First-principles data

Cd4SnTe5 (#139) / MACE-MPA-0 (machine-learned potential) / K_0: 42 GPa
K2InSbI6 (#146) / PET-OMAD-S (machine-learned potential) / K_0: 11 GPa
CdTaNi2 (P4/mmm) / HSE06 / K_0: 143 GPa
NiWP2 (P63/mmc) / PET-OMat-S (machine-learned potential) / K_0: 162 GPa